Hg3BiClI2 (Pm) was studied in B1WC, where its average volume per atom equals 36.2 Å^3/atom.